Simulation summary

Pt in Fm-3m, (401) surface, unreconstructed, vicinal to (100) by RPBE on rescaled PBEsol geometries (remark: not checked against measurements) => E_vac − EF 5.32 eV [experiment: Pt (Fm-3m): work function = 5.4 eV]